ordered Sn0.5Si3.5C (Cm), neutral lithium at an interstitial site, 30 atoms/cell by HSEsol => density of states N(E) averaged over approximately EF ± 0.4 eV 0.098 states/eV per atom
HfZrTaSe6 (P3m1), bismuth incorporated on the tantalum sublattice, on 1 of 4 sublattice sites by r²SCAN+D3(BJ) => density of states N(E) averaged over approximately EF ± 0.4 eV 0.204 states/eV per atom
MnVCo4Sn6 (Immm) by PBEsol => density of states N(E) averaged over approximately EF ± 0.4 eV 0.785 states/eV per atom, spin polarization near the Fermi level -0.10 %, largest local spin magnetic moment μ_spin 2.934 μ_B, energy of mixing ΔE_mix (reference states: MnCo2Sn3 and VCo2Sn3, both in space group Cmmm) -9.314 meV/atom
W2B (I4/mcm) by AM05 => density of states N(E) averaged over approximately EF ± 0.4 eV 0.545 states/eV per atom